Relaxed structures from a DFT study of Ti on Hf's site next to interstitial Li in HfO2 (P21/c)

They can include metastable forms and reference structures, such as a clean host or a free molecule. Learned potentials proposed many of the starting structures, and made any amorphous part.

A periodic cell (Hf47LiO96Ti, charge +1), relaxed in HSE06:
145
Lattice="-4.2463 10.3485 -5.2284 4.2463 10.3485 5.2284 11.134 -5.1742 -5.2284" pbc="T T T"
Hf 7.777 7.548 -8.924
O 6.209 6.427 -7.959
O 6.688 3.914 -7.728
O 6.683 9.087 -7.729
O 3.394 6.88 -7.052
O 8.536 1.699 -7.049
O 8.532 6.875 -7.049
Hf 5.108 2.799 -6.755
Hf -0.019 7.98 -6.761
Hf 5.105 7.974 -6.76
Hf 7.338 0.211 -6.32
Hf 2.21 5.388 -6.321
Hf 7.335 5.386 -6.322
Hf 2.211 10.563 -6.319
Hf 7.341 10.553 -6.305
O 9.055 -0.889 -6.025
O 3.923 4.298 -6.02
O 9.056 4.293 -6.023
O -1.195 9.477 -6.019
O 3.931 9.474 -6.026
O 9.056 9.462 -6.024
O 10.932 6.478 -5.355
O 10.898 11.677 -5.352
O 10.899 -3.835 -5.34
O 5.777 1.335 -5.348
O 10.893 1.327 -5.324
O 0.63 6.504 -5.337
O 5.772 6.51 -5.346
O 0.651 11.69 -5.338
O 5.759 11.684 -5.332
O 6.242 3.85 -5.112
O 1.12 9.013 -5.109
O 6.247 9.026 -5.11
O 8.082 0.882 -4.431
O 2.95 6.066 -4.436
O 8.091 6.063 -4.441
O -2.163 11.232 -4.426
O 2.962 11.216 -4.43
O 8.087 11.231 -4.437
Hf 4.701 10.179 -4.166
Hf 9.784 -0.225 -4.141
Hf 4.668 4.969 -4.147
Hf 9.794 4.967 -4.148
Hf -0.454 10.136 -4.138
Hf 9.805 10.13 -4.143
Hf 9.801 15.307 -4.146
Hf 6.899 2.381 -3.705
Hf 1.732 7.528 -3.72
Hf 6.906 7.549 -3.71
Hf 12.044 7.522 -3.715
Hf 1.778 12.712 -3.699
Hf 6.907 12.729 -3.693
Hf 12.029 12.721 -3.7
Hf 11.924 2.372 -3.647
O 8.61 -1.716 -3.413
O 3.482 3.491 -3.398
O 8.619 3.468 -3.407
O -1.624 8.634 -3.406
O 3.489 8.626 -3.435
O 8.603 8.654 -3.408
O -1.641 13.822 -3.4
O 3.479 13.816 -3.409
O 8.614 13.824 -3.412
O 10.418 1.242 -2.705
O 5.328 1.273 -2.731
O 0.233 6.42 -2.711
O 10.46 6.427 -2.739
O 5.286 6.484 -2.741
O 0.219 11.588 -2.719
O 5.338 11.604 -2.725
O 10.462 11.602 -2.733
O 5.317 16.783 -2.732
O 5.81 -1.249 -2.499
O 0.675 3.918 -2.496
O 10.924 3.911 -2.492
O 5.795 3.96 -2.5
O 0.699 9.07 -2.492
O 5.737 9.076 -2.498
O 10.937 9.081 -2.508
O 0.684 14.249 -2.495
O 5.798 14.271 -2.502
O 2.528 1.714 -1.815
O 7.627 1.723 -1.808
O 12.756 1.705 -1.823
O 2.603 6.908 -1.816
O 7.635 6.889 -1.835
O 12.784 6.863 -1.839
Ti 4.19 8.015 -1.829
O 2.553 12.003 -1.832
O 7.646 12.059 -1.821
O 2.512 17.24 -1.817
Hf -0.894 2.798 -1.529
Hf 4.239 2.812 -1.531
Hf 9.318 2.827 -1.505
Hf -0.901 7.975 -1.518
Hf 9.359 7.982 -1.533
Hf -0.887 13.137 -1.518
Hf 4.243 13.152 -1.53
Hf 1.34 0.221 -1.076
Hf 1.333 5.376 -1.087
Hf 11.584 5.394 -1.082
Hf 6.404 5.455 -1.084
Hf 1.371 10.529 -1.092
Hf 6.451 10.548 -1.067
Hf 1.34 15.741 -1.093
O 3.04 4.299 -0.783
O 8.134 4.324 -0.799
O 13.297 4.287 -0.814
O 3.147 9.298 -0.825
O 8.177 9.472 -0.799
O 3.043 14.631 -0.796
O 10.006 6.511 -0.119
O 4.807 6.632 -0.143
O 4.883 11.69 -0.109
O 0.253 3.859 0.111
O 5.356 3.869 0.121
O 10.464 3.852 0.116
O 0.245 9.004 0.121
O 10.493 9.021 0.11
O 0.236 14.176 0.114
O 5.365 14.197 0.114
O 0.234 19.366 0.121
Li 3.102 7.522 0.248
O 5.462 9.119 0.205
O 2.089 6.101 0.781
O 7.165 6.072 0.786
O 12.331 6.057 0.784
O 2.116 11.184 0.762
O 7.233 11.268 0.783
O 2.079 16.395 0.796
Hf 3.805 4.925 1.104
Hf 8.892 4.971 1.078
Hf 3.863 10.147 1.098
Hf 8.925 10.145 1.082
Hf 3.786 15.295 1.082
Hf 11.137 7.546 1.524
Hf 6.02 7.587 1.515
Hf 6.035 12.731 1.528
O 2.633 8.575 1.744
O 7.747 8.653 1.826
O 2.616 13.794 1.808
O 4.443 6.423 2.483
O 4.468 11.604 2.504
O 4.897 9.093 2.755
Hf 3.347 7.963 3.704

A periodic cell (Hf47LiO96Ti, net moment 1 μB), relaxed in HSE06:
145
Lattice="-4.2463 10.3485 -5.2284 4.2463 10.3485 5.2284 11.134 -5.1742 -5.2284" pbc="T T T"
Hf 7.781 7.546 -8.93
O 6.21 6.425 -7.964
O 6.684 3.915 -7.731
O 6.686 9.086 -7.735
O 8.529 1.704 -7.045
O 3.393 6.884 -7.043
O 8.529 6.877 -7.048
Hf 5.106 2.799 -6.758
Hf -0.017 7.975 -6.751
Hf 5.109 7.975 -6.759
Hf 7.338 0.213 -6.316
Hf 2.211 5.392 -6.308
Hf 7.337 5.387 -6.321
Hf 7.335 10.549 -6.3
Hf 2.211 10.56 -6.314
O 9.056 -0.881 -6.028
O 3.928 4.299 -6.024
O 9.054 4.293 -6.024
O -1.201 9.469 -6.021
O 3.938 9.485 -6.042
O 9.059 9.465 -6.026
O 5.771 6.506 -5.352
O 10.896 -3.843 -5.346
O 5.773 1.335 -5.346
O 10.89 1.325 -5.319
O 0.643 6.508 -5.333
O 10.913 6.492 -5.341
O 0.642 11.682 -5.342
O 5.769 11.689 -5.334
O 10.895 11.679 -5.348
O 6.246 3.845 -5.113
O 1.119 9.019 -5.104
O 6.248 9.017 -5.129
O 8.081 0.875 -4.428
O 2.957 6.051 -4.417
O 8.089 6.054 -4.44
O -2.168 11.227 -4.433
O 2.963 11.234 -4.436
O 8.083 11.219 -4.426
Hf 9.788 -0.231 -4.145
Hf 4.677 4.962 -4.141
Hf 9.795 4.969 -4.148
Hf -0.452 10.133 -4.137
Hf 4.682 10.143 -4.145
Hf 9.804 10.129 -4.143
Hf 9.801 15.305 -4.149
Hf 6.899 2.376 -3.701
Hf 12.036 7.538 -3.705
Hf 1.796 7.559 -3.674
Hf 6.904 7.553 -3.708
Hf 1.777 12.712 -3.698
Hf 6.898 12.722 -3.695
Hf 12.027 12.722 -3.7
Hf 11.922 2.367 -3.644
O 8.613 -1.724 -3.418
O 3.489 3.473 -3.404
O 8.621 3.463 -3.408
O -1.638 8.639 -3.404
O 8.628 8.632 -3.418
O 3.491 8.658 -3.445
O -1.641 13.816 -3.404
O 3.482 13.823 -3.405
O 8.616 13.813 -3.421
O 10.417 1.236 -2.704
O 5.329 1.258 -2.73
O 0.221 6.43 -2.709
O 5.341 6.434 -2.745
O 10.462 6.423 -2.727
O 0.21 11.6 -2.73
O 5.322 11.613 -2.724
O 10.458 11.603 -2.731
O 5.32 16.781 -2.726
O 5.806 -1.258 -2.496
O 0.683 3.924 -2.501
O 5.801 3.928 -2.494
O 10.925 3.909 -2.486
O 0.678 9.086 -2.489
O 5.837 9.111 -2.533
O 10.938 9.088 -2.501
O 0.681 14.26 -2.496
O 5.804 14.273 -2.498
O 2.524 1.706 -1.817
O 7.629 1.721 -1.809
O 12.75 1.71 -1.81
O 2.563 6.919 -1.769
O 7.647 6.887 -1.822
O 12.774 6.884 -1.818
O 2.53 12.047 -1.817
O 7.642 12.061 -1.819
O 2.512 17.238 -1.819
Ti 4.32 7.981 -1.736
Hf -0.888 2.801 -1.533
Hf 4.235 2.803 -1.527
Hf 9.324 2.816 -1.502
Hf -0.896 7.975 -1.521
Hf 9.359 7.979 -1.529
Hf -0.885 13.135 -1.521
Hf 4.239 13.154 -1.527
Hf 1.333 0.216 -1.088
Hf 1.341 5.393 -1.095
Hf 6.42 5.431 -1.083
Hf 11.585 5.395 -1.081
Hf 1.386 10.529 -1.08
Hf 6.449 10.545 -1.086
Hf 1.34 15.741 -1.088
O 3.042 4.291 -0.784
O 8.147 4.312 -0.793
O 13.303 4.295 -0.824
O 3.073 9.409 -0.789
O 8.188 9.479 -0.804
O 3.052 14.648 -0.795
O 4.83 6.544 -0.105
O 10.011 6.511 -0.112
O 4.886 11.685 -0.112
O 0.245 3.847 0.11
O 5.361 3.849 0.122
O 10.474 3.853 0.12
Li 3.025 7.548 0.134
O 0.235 9.001 0.129
O 10.495 9.019 0.116
O 5.42 9.054 0.126
O 0.241 14.185 0.114
O 5.367 14.193 0.116
O 0.234 19.362 0.111
O 12.329 6.048 0.794
O 2.085 6.093 0.794
O 7.188 6.071 0.789
O 2.093 11.207 0.803
O 7.217 11.241 0.792
O 2.08 16.402 0.799
Hf 3.811 4.933 1.099
Hf 8.903 4.968 1.086
Hf 3.828 10.136 1.06
Hf 8.918 10.137 1.085
Hf 3.8 15.312 1.088
Hf 11.137 7.544 1.529
Hf 6.013 7.569 1.509
Hf 6.029 12.721 1.527
O 2.627 8.559 1.742
O 7.739 8.645 1.82
O 2.616 13.809 1.811
O 4.443 6.424 2.5
O 4.459 11.608 2.499
O 4.901 9.093 2.727
Hf 3.348 7.961 3.694

A periodic cell (Hf47LiO96Ti, charge -1, net moment 2 μB), relaxed in HSE06:
145
Lattice="-4.2463 10.3485 -5.2284 4.2463 10.3485 5.2284 11.134 -5.1742 -5.2284" pbc="T T T"
Hf 7.783 7.536 -8.943
O 6.198 6.435 -7.931
O 6.675 3.935 -7.71
O 6.684 9.1 -7.728
O 8.528 1.718 -7.02
O 8.527 6.848 -7.043
O 3.39 6.897 -7.044
Hf 5.108 2.795 -6.761
Hf 0.016 7.975 -6.768
Hf 5.103 7.996 -6.763
Hf 7.345 0.215 -6.322
Hf 2.209 5.391 -6.312
Hf 7.238 5.399 -6.258
Hf 2.207 10.555 -6.323
Hf 7.343 10.564 -6.315
O 9.072 4.387 -6.097
O -1.166 9.45 -6.111
O 3.979 9.518 -6.059
O 9.064 -0.877 -6.036
O 3.934 4.306 -6.027
O 9.052 9.471 -6.018
O 0.704 11.727 -5.385
O 10.881 -3.844 -5.33
O 5.775 1.337 -5.348
O 10.905 1.325 -5.344
O 0.617 6.477 -5.346
O 5.729 6.53 -5.317
O 10.888 6.511 -5.325
O 5.782 11.691 -5.348
O 10.9 11.675 -5.349
O 1.298 8.942 -5.245
O 6.234 3.855 -5.102
O 6.261 9.022 -5.108
O 8.082 0.864 -4.43
O 2.937 6.046 -4.428
O 8.056 6.051 -4.415
O -2.189 11.196 -4.372
O 2.982 11.228 -4.445
O 8.09 11.231 -4.426
Ti -0.289 10.091 -4.329
Hf 9.807 -0.215 -4.15
Hf 4.637 4.964 -4.121
Hf 9.795 4.978 -4.148
Hf 4.671 10.136 -4.149
Hf 9.812 10.146 -4.142
Hf 9.804 15.31 -4.14
Hf 6.901 2.364 -3.7
Hf 12.025 2.374 -3.704
Hf 12.034 7.542 -3.702
Hf 1.744 7.586 -3.717
Hf 6.892 7.565 -3.679
Hf 1.732 12.667 -3.703
Hf 6.898 12.722 -3.702
Hf 12.079 12.748 -3.683
O 8.624 -1.721 -3.431
O 3.481 3.459 -3.411
O 8.622 3.465 -3.447
O 3.509 8.63 -3.423
O 8.621 8.64 -3.413
O -1.651 8.668 -3.368
O -1.648 13.826 -3.396
O 3.471 13.799 -3.416
O 8.613 13.813 -3.41
O 5.327 1.255 -2.747
O 10.457 1.261 -2.736
O 0.192 6.424 -2.728
O 5.329 6.424 -2.716
O 10.449 6.431 -2.728
O 0.156 11.61 -2.676
O 5.335 11.598 -2.731
O 10.462 11.612 -2.725
O 5.339 16.764 -2.738
O 5.818 -1.249 -2.563
Li -1.711 10.547 -2.563
O 0.681 3.916 -2.501
O 5.803 3.916 -2.494
O 10.928 3.924 -2.501
O 0.75 9.04 -2.465
O 5.809 9.09 -2.49
O 10.938 9.095 -2.51
O 0.678 14.272 -2.494
O 5.796 14.258 -2.498
O 2.518 1.719 -1.798
O 7.657 1.719 -1.839
O 12.772 1.708 -1.82
O 2.534 6.864 -1.827
O 7.641 6.894 -1.802
O 12.768 6.88 -1.814
O 2.527 12.021 -1.835
O 7.639 12.064 -1.811
O 2.529 17.218 -1.826
Hf -0.871 7.979 -1.558
Hf -0.884 2.791 -1.527
Hf 4.243 2.801 -1.517
Hf 9.359 2.801 -1.539
Hf 4.221 7.974 -1.527
Hf 9.363 7.979 -1.531
Hf 4.22 13.142 -1.537
Hf -0.868 13.168 -1.521
Hf 1.342 5.394 -1.093
Hf 6.454 5.388 -1.079
Hf 11.584 5.385 -1.082
Hf 1.322 10.547 -1.107
Hf 6.454 10.562 -1.082
Hf 1.341 15.748 -1.087
Hf 1.391 0.196 -1.032
O 3.05 4.294 -0.789
O 8.179 4.3 -0.811
O 13.297 4.289 -0.789
O 3.052 9.464 -0.789
O 8.183 9.486 -0.815
O 3.039 14.625 -0.792
O 4.889 6.513 -0.108
O 10.015 6.505 -0.117
O 4.883 11.676 -0.113
O 0.243 3.838 0.109
O 10.488 3.845 0.117
O 5.362 3.859 0.129
O 0.21 9.02 0.118
O 5.369 9.023 0.122
O 10.498 9.014 0.087
O 0.242 14.191 0.114
O 5.366 14.179 0.114
O 0.234 19.362 0.124
O 7.2 6.04 0.799
O 12.331 6.044 0.8
O 2.082 6.063 0.793
O 2.075 11.222 0.793
O 7.2 11.219 0.805
O 2.08 16.395 0.803
Hf 8.904 4.943 1.089
Hf 3.793 4.96 1.092
Hf 3.794 10.134 1.096
Hf 8.924 10.128 1.076
Hf 3.8 15.303 1.085
Hf 6.025 7.55 1.531
Hf 11.143 7.546 1.516
Hf 6.013 12.711 1.537
O 2.602 8.646 1.824
O 7.758 8.608 1.774
O 2.613 13.802 1.817
O 4.446 6.432 2.501
O 4.452 11.601 2.509
O 4.927 9.087 2.739
Hf 3.36 7.977 3.706

A periodic cell (Hf47LiO96Ti, charge +1), relaxed in DD-r2SCAN (22% exact exchange):
145
Lattice="-4.2408 10.328 -5.2028 4.2408 10.328 5.2028 11.0645 -5.164 -5.2028" pbc="T T T"
Hf 7.712 7.536 -8.881
O 6.15 6.412 -7.915
O 6.641 3.909 -7.696
O 6.635 9.071 -7.695
O 8.461 1.715 -6.996
O 3.344 6.886 -6.998
O 8.456 6.882 -6.996
Hf 5.068 2.792 -6.721
Hf -0.036 7.959 -6.724
Hf 5.064 7.954 -6.725
Hf 7.283 0.208 -6.288
Hf 2.18 5.375 -6.287
Hf 7.282 5.372 -6.291
Hf 2.179 10.537 -6.287
Hf 7.285 10.529 -6.272
O 9.007 -0.867 -6.011
O 3.903 4.31 -6.007
O 9.011 4.304 -6.01
O -1.19 9.477 -6.007
O 3.906 9.472 -6.01
O 9.009 9.463 -6.011
O 10.826 -3.826 -5.309
O 5.727 1.334 -5.315
O 10.819 1.326 -5.291
O 0.609 6.494 -5.303
O 5.724 6.498 -5.314
O 10.856 6.468 -5.321
O 0.626 11.668 -5.306
O 5.711 11.664 -5.301
O 10.824 11.656 -5.321
O 6.205 3.839 -5.092
O 1.11 8.993 -5.084
O 6.207 9.005 -5.089
O 8.016 0.86 -4.391
O 2.914 6.035 -4.393
O 8.026 6.029 -4.401
O -2.178 11.189 -4.387
O 2.92 11.172 -4.389
O 8.021 11.188 -4.394
Hf 9.726 -0.222 -4.12
Hf 4.637 4.962 -4.125
Hf 9.737 4.96 -4.125
Hf -0.46 10.118 -4.116
Hf 9.748 10.114 -4.121
Hf 4.663 10.157 -4.141
Hf 9.744 15.28 -4.125
Hf 6.853 2.378 -3.686
Hf 1.728 7.522 -3.689
Hf 6.863 7.536 -3.692
Hf 11.974 7.514 -3.695
Hf 1.757 12.69 -3.681
Hf 6.861 12.708 -3.676
Hf 11.96 12.699 -3.683
Hf 11.85 2.371 -3.624
O 8.572 -1.732 -3.411
O 8.582 3.44 -3.407
O 3.471 3.461 -3.399
O -1.612 8.597 -3.405
O 3.488 8.592 -3.416
O 8.57 8.615 -3.409
O -1.629 13.777 -3.399
O 3.468 13.768 -3.409
O 8.578 13.776 -3.413
O 10.353 1.238 -2.684
O 5.288 1.266 -2.712
O 0.225 6.41 -2.69
O 10.397 6.412 -2.718
O 5.252 6.47 -2.719
O 0.203 11.565 -2.7
O 5.299 11.577 -2.706
O 10.397 11.578 -2.714
O 5.277 16.747 -2.712
O 5.779 -1.246 -2.49
O 0.673 3.914 -2.488
O 10.867 3.907 -2.48
O 5.768 3.952 -2.493
O 0.694 9.057 -2.482
O 5.721 9.06 -2.489
O 10.885 9.066 -2.499
O 0.681 14.223 -2.487
O 5.769 14.245 -2.493
O 2.497 1.729 -1.788
O 7.57 1.738 -1.779
O 12.675 1.721 -1.793
O 2.58 6.917 -1.778
O 7.583 6.894 -1.807
O 12.704 6.871 -1.81
Ti 4.2 8.005 -1.785
O 2.522 11.999 -1.805
O 7.59 12.059 -1.792
O 2.481 17.225 -1.791
Hf -0.89 2.791 -1.52
Hf 4.215 2.801 -1.522
Hf 9.27 2.816 -1.494
Hf -0.898 7.956 -1.509
Hf 9.313 7.963 -1.524
Hf -0.885 13.108 -1.508
Hf 4.22 13.122 -1.52
Hf 1.33 0.216 -1.072
Hf 1.326 5.366 -1.082
Hf 6.373 5.436 -1.081
Hf 11.523 5.38 -1.075
Hf 1.358 10.507 -1.085
Hf 6.421 10.529 -1.066
Hf 1.33 15.706 -1.087
O 3.038 4.308 -0.795
O 8.106 4.333 -0.811
O 13.244 4.298 -0.826
O 3.128 9.3 -0.829
O 8.152 9.474 -0.814
O 3.042 14.623 -0.808
O 9.95 6.499 -0.111
O 4.773 6.619 -0.144
O 4.854 11.664 -0.104
O 0.259 3.849 0.107
O 10.42 3.844 0.113
O 5.337 3.858 0.116
O 0.251 8.984 0.119
O 10.449 9 0.106
O 0.244 14.148 0.109
O 5.347 14.165 0.11
O 0.241 19.325 0.112
Li 3.054 7.496 0.223
O 5.424 9.077 0.167
O 7.114 6.037 0.8
O 12.261 6.026 0.799
O 2.071 6.074 0.795
O 2.096 11.148 0.778
O 7.181 11.218 0.8
O 2.06 16.344 0.81
Hf 3.791 4.918 1.099
Hf 8.854 4.964 1.075
Hf 3.842 10.126 1.089
Hf 8.886 10.126 1.079
Hf 3.777 15.272 1.079
Hf 11.086 7.534 1.518
Hf 5.993 7.572 1.506
Hf 6.007 12.708 1.522
O 2.63 8.544 1.727
O 7.725 8.614 1.798
O 2.624 13.75 1.784
O 4.424 6.408 2.475
O 4.447 11.578 2.496
O 4.891 9.076 2.727
Hf 3.343 7.945 3.685

A periodic cell (Hf47LiO96Ti, net moment 1 μB), relaxed in DD-r2SCAN (22% exact exchange):
145
Lattice="-4.2408 10.328 -5.2028 4.2408 10.328 5.2028 11.0645 -5.164 -5.2028" pbc="T T T"
Hf 7.716 7.534 -8.887
O 6.151 6.412 -7.92
O 6.636 3.91 -7.698
O 6.638 9.072 -7.701
O 8.454 1.721 -6.993
O 3.343 6.891 -6.991
O 8.454 6.884 -6.996
Hf 5.064 2.791 -6.724
Hf -0.034 7.956 -6.718
Hf 5.067 7.956 -6.726
Hf 7.283 0.21 -6.285
Hf 2.181 5.378 -6.278
Hf 7.282 5.374 -6.29
Hf 2.181 10.536 -6.284
Hf 7.28 10.525 -6.27
O 9.01 -0.859 -6.016
O 3.907 4.311 -6.014
O 9.008 4.305 -6.012
O -1.198 9.47 -6.01
O 3.918 9.489 -6.033
O 9.011 9.467 -6.014
O 10.822 -3.833 -5.315
O 5.724 1.335 -5.314
O 10.816 1.325 -5.289
O 0.619 6.498 -5.302
O 5.723 6.496 -5.321
O 10.839 6.481 -5.31
O 0.617 11.661 -5.311
O 5.721 11.669 -5.304
O 10.821 11.659 -5.316
O 6.208 3.836 -5.093
O 1.106 9 -5.085
O 6.209 8.997 -5.108
O 8.015 0.853 -4.388
O 2.917 6.018 -4.38
O 8.023 6.022 -4.4
O -2.184 11.185 -4.394
O 2.922 11.192 -4.399
O 8.017 11.178 -4.386
Hf 9.731 -0.227 -4.124
Hf 4.644 4.956 -4.12
Hf 9.737 4.963 -4.127
Hf -0.459 10.116 -4.116
Hf 4.649 10.127 -4.126
Hf 9.746 10.113 -4.122
Hf 9.744 15.279 -4.128
Hf 6.853 2.375 -3.683
Hf 1.778 7.547 -3.658
Hf 6.859 7.54 -3.69
Hf 11.966 7.527 -3.687
Hf 1.757 12.69 -3.68
Hf 6.853 12.701 -3.678
Hf 11.957 12.7 -3.682
Hf 11.852 2.366 -3.625
O 3.48 8.622 -3.452
O 8.577 -1.741 -3.42
O 3.477 3.446 -3.405
O 8.584 3.436 -3.409
O -1.625 8.603 -3.405
O 8.59 8.595 -3.42
O -1.63 13.772 -3.403
O 3.469 13.776 -3.406
O 8.58 13.766 -3.421
O 10.353 1.233 -2.686
O 5.289 1.253 -2.712
O 0.208 6.416 -2.69
O 5.303 6.418 -2.728
O 10.397 6.41 -2.709
O 0.195 11.575 -2.711
O 5.283 11.589 -2.707
O 10.394 11.578 -2.712
O 5.281 16.745 -2.707
O 5.777 -1.254 -2.489
O 0.679 3.918 -2.493
O 5.772 3.921 -2.487
O 10.868 3.906 -2.478
O 0.675 9.069 -2.482
O 5.807 9.098 -2.525
O 10.885 9.073 -2.494
O 0.678 14.234 -2.488
O 5.775 14.247 -2.491
O 2.493 1.722 -1.792
O 7.572 1.739 -1.783
O 12.67 1.725 -1.784
O 7.592 6.894 -1.796
O 12.694 6.89 -1.791
O 2.5 12.041 -1.791
O 7.586 12.059 -1.792
O 2.481 17.224 -1.792
O 2.54 6.917 -1.75
Ti 4.298 7.968 -1.722
Hf -0.886 2.793 -1.525
Hf 4.212 2.794 -1.52
Hf 9.276 2.808 -1.494
Hf -0.893 7.956 -1.513
Hf 9.312 7.961 -1.522
Hf -0.883 13.107 -1.512
Hf 4.216 13.125 -1.519
Hf 1.323 0.212 -1.083
Hf 1.332 5.38 -1.09
Hf 6.384 5.418 -1.079
Hf 11.525 5.382 -1.076
Hf 1.373 10.506 -1.075
Hf 6.416 10.523 -1.083
Hf 1.329 15.707 -1.082
O 3.038 4.298 -0.795
O 8.119 4.324 -0.807
O 13.249 4.306 -0.835
O 3.066 9.403 -0.798
O 8.161 9.481 -0.819
O 3.049 14.639 -0.808
O 4.798 6.532 -0.099
O 9.956 6.5 -0.107
O 4.857 11.663 -0.107
O 0.252 3.839 0.106
O 5.343 3.839 0.116
O 10.43 3.844 0.115
Li 3.011 7.52 0.133
O 0.241 8.982 0.124
O 5.397 9.031 0.117
O 10.451 8.999 0.11
O 0.247 14.156 0.109
O 5.348 14.163 0.11
O 0.24 19.322 0.105
O 7.141 6.038 0.803
O 12.258 6.017 0.808
O 2.07 6.07 0.802
O 2.073 11.166 0.815
O 7.171 11.199 0.806
O 2.059 16.35 0.813
Hf 3.799 4.925 1.094
Hf 8.864 4.962 1.081
Hf 3.813 10.117 1.056
Hf 8.88 10.12 1.08
Hf 3.787 15.286 1.083
Hf 11.087 7.533 1.521
Hf 5.987 7.556 1.501
Hf 6.002 12.699 1.519
O 2.627 8.53 1.724
O 7.721 8.608 1.793
O 2.623 13.763 1.785
O 4.423 6.409 2.493
O 4.439 11.583 2.491
O 4.892 9.076 2.708
Hf 3.344 7.943 3.678

A periodic cell (Hf47LiO96Ti, charge -1, net moment 2 μB), relaxed in DD-r2SCAN (22% exact exchange):
145
Lattice="-4.2408 10.328 -5.2028 4.2408 10.328 5.2028 11.0645 -5.164 -5.2028" pbc="T T T"
Hf 7.717 7.526 -8.899
O 6.139 6.422 -7.886
O 6.625 3.931 -7.675
O 6.636 9.084 -7.693
O 8.45 1.735 -6.966
O 8.459 6.845 -6.996
O 3.339 6.904 -6.991
Hf 5.064 2.788 -6.725
Hf -0.002 7.957 -6.735
Hf 5.059 7.978 -6.728
Hf 7.29 0.212 -6.291
Hf 2.178 5.378 -6.281
Hf 2.178 10.533 -6.292
Hf 7.287 10.541 -6.283
Hf 7.184 5.386 -6.226
O 9.017 4.391 -6.076
O -1.167 9.451 -6.106
O 9.016 -0.854 -6.022
O 3.913 4.32 -6.015
O 3.955 9.519 -6.045
O 9.002 9.471 -6.003
O 0.687 11.71 -5.355
O 10.803 -3.832 -5.299
O 5.725 1.336 -5.316
O 10.829 1.327 -5.312
O 0.593 6.468 -5.315
O 5.681 6.519 -5.285
O 10.813 6.501 -5.294
O 5.732 11.671 -5.315
O 10.824 11.655 -5.317
O 1.279 8.921 -5.22
O 6.193 3.844 -5.08
O 6.221 9.002 -5.087
O 8.015 0.843 -4.389
O 2.897 6.015 -4.388
O 7.991 6.022 -4.376
O 2.941 11.187 -4.403
O 8.023 11.189 -4.385
Ti -0.3 10.077 -4.305
O -2.206 11.162 -4.34
Hf 9.748 -0.21 -4.128
Hf 4.605 4.958 -4.099
Hf 9.736 4.971 -4.125
Hf 4.639 10.12 -4.127
Hf 9.753 10.13 -4.12
Hf 9.745 15.284 -4.118
Hf 6.855 2.363 -3.681
Hf 11.954 2.374 -3.685
Hf 11.962 7.531 -3.683
Hf 1.726 7.573 -3.698
Hf 6.846 7.554 -3.66
Hf 1.713 12.65 -3.685
Hf 6.852 12.701 -3.683
Hf 12.005 12.728 -3.664
O 8.587 -1.736 -3.43
O 3.469 3.433 -3.413
O 8.583 3.44 -3.444
O -1.646 8.639 -3.361
O 3.496 8.593 -3.423
O 8.582 8.604 -3.412
O -1.638 13.783 -3.394
O 3.458 13.755 -3.415
O 8.576 13.767 -3.409
O 5.288 1.252 -2.729
O 10.391 1.257 -2.716
O 0.178 6.411 -2.71
O 5.289 6.411 -2.697
O 10.384 6.417 -2.708
O 0.145 11.587 -2.659
O 5.295 11.575 -2.712
O 10.395 11.588 -2.705
O 5.3 16.73 -2.719
O 5.789 -1.242 -2.553
O 0.677 3.912 -2.493
O 5.774 3.911 -2.486
O 10.873 3.919 -2.492
O 0.744 9.026 -2.458
O 5.78 9.076 -2.482
O 10.883 9.081 -2.502
Li -1.705 10.536 -2.548
O 0.674 14.247 -2.485
O 5.767 14.233 -2.49
O 2.487 1.737 -1.773
O 7.601 1.736 -1.811
O 12.691 1.725 -1.793
O 2.504 6.87 -1.799
O 7.584 6.902 -1.774
O 12.686 6.888 -1.787
O 2.496 12.021 -1.807
O 7.581 12.062 -1.783
O 2.499 17.204 -1.8
Hf -0.884 2.783 -1.518
Hf 4.22 2.794 -1.509
Hf 9.311 2.793 -1.529
Hf -0.872 7.963 -1.548
Hf 4.198 7.957 -1.518
Hf 9.314 7.962 -1.521
Hf -0.867 13.141 -1.512
Hf 4.197 13.115 -1.528
Hf 1.329 5.382 -1.087
Hf 6.417 5.375 -1.073
Hf 11.523 5.373 -1.076
Hf 1.311 10.525 -1.101
Hf 6.418 10.539 -1.076
Hf 1.33 15.715 -1.081
Hf 1.379 0.194 -1.029
O 3.046 4.307 -0.802
O 8.15 4.313 -0.823
O 13.243 4.301 -0.801
O 3.048 9.466 -0.802
O 8.155 9.49 -0.829
O 3.036 14.617 -0.804
O 4.858 6.505 -0.101
O 9.959 6.495 -0.111
O 4.853 11.656 -0.106
O 0.248 3.83 0.105
O 10.443 3.836 0.112
O 5.342 3.853 0.125
O 0.215 9.002 0.114
O 5.349 9.005 0.117
O 10.453 8.995 0.083
O 0.248 14.163 0.11
O 5.347 14.151 0.109
O 0.238 19.323 0.119
O 2.06 6.033 0.807
O 7.153 6.009 0.813
O 12.258 6.013 0.815
O 2.053 11.181 0.809
O 7.153 11.177 0.82
O 2.059 16.346 0.818
Hf 8.866 4.939 1.085
Hf 3.779 4.955 1.089
Hf 3.78 10.118 1.092
Hf 8.885 10.112 1.072
Hf 3.786 15.277 1.081
Hf 5.999 7.539 1.524
Hf 11.093 7.536 1.509
Hf 5.987 12.69 1.53
O 7.742 8.569 1.745
O 2.608 8.61 1.798
O 2.619 13.757 1.791
O 4.426 6.418 2.495
O 4.432 11.577 2.503
O 4.916 9.072 2.721
Hf 3.355 7.96 3.689
